Simulation summary

Q: What does r2SCAN give for ZnCd$_{3}$Hg$_{2}$S$_{4}$Se$_{2}$ in P1?
A: The hole mass (harmonic mean over directions) is 0.234 m_e and the energy of mixing from Cd3Hg3S4Se2 and Zn3Cd3S4Se2 in the P1 structure is -6.273 meV/atom.

Q: What does r2SCAN give for Se substituting for P in Ba2ScP2 in C2/c (1 in 12)?
A: The lattice constant a is 9.681 Å, the lattice constant b is 13.08 Å, the lattice constant c is 6.580 Å, the mean distance from the doped site to its 2 nearest neighbours is 2.708 Å and the change in volume per atom is 0.215 %.